Calculated properties

Task: estimate the transition-state theory on rev-vdW-DF2//r2SCAN+rVV10 result for the reaction O-H* + Ru(dmpd)2 → O-Ru(dmpd)* + Hdmpd (Ru(dmpd)2 = bis(2,4-dimethylpentadienyl)ruthenium) at a full inhibitor layer of bis(dimethylamino)dimethylsilane (bound by SiMe2(NMe2)2 + H* → SiC4H12N* + C2H7N; 2.1 per nm²), less one molecule per cell, on amorphous SiO$_{2}$ with 4.1×10¹⁴ OH/cm² (1.45 nm² supercell, gas pressure 10 Pa) (remark: not checked against measurements; one patch of a glass that a learned potential made; the reference layer relaxed to a lower form; the slab has a lower form; with estimated vibrations).
Answer: Arrhenius activation energy of the reaction from the adsorbed state (250 °C) 1.34 eV, log10 of the rate constant of the reaction from the adsorbed state in s⁻¹ (250 °C) 0.8, log10 of the reverse rate constant in s⁻¹ (250 °C) 4.6, Arrhenius activation energy of desorption of the gaseous product (250 °C) 1.26 eV, log10 of the rate constant of desorption of the gaseous product in s⁻¹ (250 °C) 7.5 and log10 of the reaction probability per collision (250 °C) -12.3

Task: estimate the transition-state theory on rev-vdW-DF2//r2SCAN+rVV10 result for the reaction Mo(PhEt)2 → Mo(PhEt)* + PhEt (Mo(PhEt)2 = bis(ethylbenzene)molybdenum) at a full inhibitor layer of butanal (bound by butanal → C4H8O*; 0.9 per nm²) on amorphous Si$_{3}$N$_{4}$, surface groups: 4.3 NH$_{2}$/nm² + 4.3 NH/nm² (1.16 nm² supercell, gas pressure 10 Pa) (remark: not checked against measurements; crowded by its periodic images; from a constrained structure, not a true saddle; its edge-sharing tetrahedra may be unusually reactive; one patch of a glass that a learned potential made; the slab has a lower form; with estimated vibrations).
Answer: Arrhenius activation energy of the reaction from the adsorbed state (250 °C) 1.51 eV and log10 of the rate constant of the reaction from the adsorbed state in s⁻¹ (250 °C) -3.5

Task: estimate the transition-state theory on optB88-vdW//r2SCAN+rVV10 result for the reaction [C2H3O2]* + Ru(tmm)(CO)3 → [C2H3O2]Ru(tmm)(CO)2* + CO (Ru(tmm)(CO)3 = tricarbonyl(trimethylenemethane)ruthenium) at a full inhibitor layer of acetic acid (bound by AcOH + OH* → C2H3O2* + H2O; 6.7 per nm²) on amorphous HfO2 with 6.7 OH per nm² (1.19 nm² cell, gas at 10 Pa) (remark: not checked against measurements; an unconfirmed saddle; one patch of a glass that a learned potential made; with estimated vibrations).
Answer: Arrhenius activation energy of the reaction from the adsorbed state (250 °C) 1.88 eV, log10 of the rate constant of the reaction from the adsorbed state in s⁻¹ (250 °C) -5.0, log10 of the reverse rate constant in s⁻¹ (250 °C) 5.8 and log10 of the reaction probability per collision (250 °C) -15.7

Task: estimate the transition-state theory on r2SCAN+rVV10 result for the reaction [C4H10O3P]H* + Hf(MeCp)2Me(OMe) → [C4H10O3P]Hf(MeCp)2(OMe)* + CH4 (Hf(MeCp)2Me(OMe) = methoxo(methyl)bis(methylcyclopentadienyl)hafnium) at a full inhibitor layer of butylphosphonic acid (bound by BuPO3H2 → PC4H10O3* + ½ H2; 5.7 per nm²) on clean Ru(0001) surface (1.57 nm² supercell, gas pressure 10 Pa) (remark: not checked against measurements; from a constrained structure, not a true saddle; its electronic state is in doubt; the reference layer relaxed to a lower form; with estimated vibrations).
Answer: Arrhenius activation energy of the reaction from the adsorbed state (250 °C) 6.54 eV, log10 of the prefactor of the reaction from the adsorbed state in s⁻¹ (250 °C) 10.5, log10 of the rate constant of the reaction from the adsorbed state in s⁻¹ (250 °C) -52.6 and log10 of the reaction probability per collision (250 °C) -66.0

Q: What does transition-state theory on optB88-vdW//r2SCAN+rVV10 give for the reaction phenol → OPh* + H* (by O-H scission, with the H going to the surface's N) on bare TiN(100) (1.16 nm² cell, gas at 10 Pa) (remark: r2SCAN+rVV10 missed its lab check on sticking probabilities)?
A: The Arrhenius activation energy of the reaction from the adsorbed state (250 °C) is 0.07 eV, the log10 of the rate constant of the reaction from the adsorbed state in s⁻¹ (250 °C) is 11.9, the log10 of the reverse rate constant in s⁻¹ (250 °C) is 9.9 and the log10 of the forward rate per site in s⁻¹, ignoring the reverse reaction (250 °C) is 4.4.

Q: What does transition-state theory on r2SCAN+rVV10 give for the reaction SiMe3(NHSiMe3) → SiMe3* + NHSiMe3* (SiMe3(NHSiMe3) = hexamethyldisilazane) on clean Mo(110) surface (1.12 nm² supercell, gas pressure 10 Pa) (remark: this method missed its lab check on sticking probabilities; from a constrained structure, not a true saddle; with estimated vibrations)?
A: The Arrhenius activation energy of the reaction from the adsorbed state (250 °C) is 0.10 eV, the log10 of the prefactor of the reaction from the adsorbed state in s⁻¹ (250 °C) is 13.5, the log10 of the rate constant of the reaction from the adsorbed state in s⁻¹ (250 °C) is 12.6, the log10 of the reverse rate constant in s⁻¹ (250 °C) is -1.1 and the log10 of the forward rate per site in s⁻¹, ignoring the reverse reaction (250 °C) is 4.3.

Q: What does transition-state theory on optB88-vdW//r2SCAN+rVV10 give for the reaction Hf(MeCp)2Me(OMe) → C14H19HfO* + H* (by C-H scission; Hf(MeCp)2Me(OMe) = methoxo(methyl)bis(methylcyclopentadienyl)hafnium) at a full inhibitor layer of ethanol (bound by EtOH → C2H5O* + ½ H2; 6.7 per nm²) on bare W(110) (1.48 nm² cell, gas at 10 Pa) (remark: not checked against measurements; an unconfirmed saddle; its electronic state is in doubt; the inhibitors move aside, over an unknown barrier; with estimated vibrations)?
A: The Arrhenius activation energy of the reaction from the adsorbed state (250 °C) is 2.78 eV, the log10 of the rate constant of the reaction from the adsorbed state in s⁻¹ (250 °C) is -16.1 and the log10 of the reaction probability per collision (250 °C) is -26.7.

Task: estimate the transition-state theory on rev-vdW-DF2//r2SCAN+rVV10 result for the reaction O-H* + MoCl5 → O-MoCl4* + HCl at a full inhibitor layer of (dimethylamino)trimethylsilane (bound by SiMe3(NMe2) + H* → SiC3H9* + C2H7N; 2.7 per nm²) on amorphous Al$_{2}$O$_{3}$ with 7.2×10¹⁴ OH/cm² (1.11 nm² supercell, gas pressure 10 Pa) (remark: not checked against measurements; one patch of a glass that a learned potential made; the slab has a lower form; with estimated vibrations).
Answer: Arrhenius activation energy of the reaction from the adsorbed state (400 °C) 1.13 eV, log10 of the rate constant of the reaction from the adsorbed state in s⁻¹ (400 °C) 3.3, log10 of the reverse rate constant in s⁻¹ (400 °C) 12.7 and log10 of the reaction probability per collision (400 °C) -10.0

Task: estimate the transition-state theory on ωB97M-V//r2SCAN+rVV10 result for the reaction O-H* + HfCl4 → O-HfCl3* + HCl at a full inhibitor layer of acetic acid (bound by AcOH + OH* → C2H3O2* + H2O; 4.1 per nm²), less one molecule per cell, on model native oxide of Mo: a-MoO$_{3}$, 4.1 OH nm⁻² (1.46 nm² supercell, gas pressure 10 Pa) (remark: not checked against measurements; a structure isn't fully relaxed; from a constrained structure, not a true saddle; one patch of a glass that a learned potential made; the reference layer relaxed to a lower form; the true top may be higher; with estimated vibrations).
Answer: Arrhenius activation energy of the reaction from the adsorbed state (250 °C) 0.49 eV, log10 of the rate constant of the reaction from the adsorbed state in s⁻¹ (250 °C) 8.4 and log10 of the reaction probability per collision (250 °C) 0.0

Q: What does transition-state theory on optB88-vdW//r2SCAN+rVV10 give for the reaction [C6H13S]* + HfCp(NMe2)3 → NMe2* + [C6H13S]Hf(C5H5)(NMe2)2 (HfCp(NMe2)3 = (cyclopentadienyl)tris(dimethylamido)hafnium) at a full inhibitor layer of hexanethiol (bound by HexSH → C6H13S* + ½ H2; 6.1 per nm²) on clean Cu(111) surface (1.48 nm² supercell, gas pressure 10 Pa) (remark: not checked against measurements; a structure isn't fully relaxed; a surface atom is drawn up, over an unknown barrier; from a constrained structure, not a true saddle; with estimated vibrations)?
A: The Arrhenius activation energy of the reaction from the adsorbed state (250 °C) is 3.02 eV, the log10 of the rate constant of the reaction from the adsorbed state in s⁻¹ (250 °C) is -16.4 and the log10 of the reaction probability per collision (250 °C) is -30.2.

Task: estimate the transition-state theory on optB88-vdW//r2SCAN+rVV10 result for the reaction [C5H6O2]H* + HfCl4 → [C5H6O2]HfCl3* + HCl at a full inhibitor layer of acetylacetone (enol) (bound by Hacac → C5H7O2* + ½ H2; 2.4 per nm²) on clean Pt(111) surface (1.67 nm² supercell, gas pressure 10 Pa) (remark: not checked against measurements; with estimated vibrations).
Answer: Arrhenius activation energy of the reaction from the adsorbed state (250 °C) 0.63 eV, log10 of the rate constant of the reaction from the adsorbed state in s⁻¹ (250 °C) 7.0 and log10 of the reaction probability per collision (250 °C) -1.2

Q: What does transition-state theory on rev-vdW-DF2//r2SCAN+rVV10 give for the reaction AlMe2(OiPr) → C5H12AlO* + H* (by C-H scission; AlMe2(OiPr) = isopropoxodimethylaluminium) on clean Co(0001) surface (0.84 nm² supercell, gas pressure 10 Pa) (remark: this method missed its lab check on sticking probabilities; with estimated vibrations)?
A: The Arrhenius activation energy of the reaction from the adsorbed state (250 °C) is 0.19 eV, the log10 of the rate constant of the reaction from the adsorbed state in s⁻¹ (250 °C) is 10.3, the log10 of the reverse rate constant in s⁻¹ (250 °C) is 4.1 and the log10 of the reaction probability per collision (250 °C) is 0.0.

Task: estimate the transition-state theory on HSE06-D3(BJ)//r2SCAN+rVV10 result for the reaction O-H* + HfI4 → O-HfI3* + HI on amorphous TiO$_{2}$ with 4.1×10¹⁴ OH/cm² (1.46 nm² supercell, gas pressure 10 Pa) (remark: r2SCAN+rVV10 missed its lab check on sticking probabilities; one patch of a glass that a learned potential made).
Answer: Arrhenius activation energy of the reaction from the adsorbed state (250 °C) 0.55 eV, log10 of the rate constant of the reaction from the adsorbed state in s⁻¹ (250 °C) 7.6, log10 of the reverse rate constant in s⁻¹ (250 °C) 10.8 and log10 of the reaction probability per collision (250 °C) 0.0

Task: estimate the transition-state theory on optB88-vdW//r2SCAN+rVV10 result for the reaction Mo(cht)(CO)3 → Mo(cht)(CO)2* + CO* (Mo(cht)(CO)3 = tricarbonyl(cycloheptatriene)molybdenum) on clean C54-TiSi$_{2}$(001) surface (1.57 nm² supercell, gas pressure 10 Pa) (remark: r2SCAN+rVV10 missed its lab check on sticking probabilities; a lower, reacted state exists; a structure isn't fully relaxed; includes a rearrangement of the surface; its electronic state is in doubt; other bonds change too; the adsorbed molecule has a nearly broken bond; the slab has a lower form).
Answer: Arrhenius activation energy of the reaction from the adsorbed state (250 °C) 0.27 eV, log10 of the rate constant of the reaction from the adsorbed state in s⁻¹ (250 °C) 10.7 and log10 of the forward rate per site in s⁻¹, ignoring the reverse reaction (250 °C) 4.1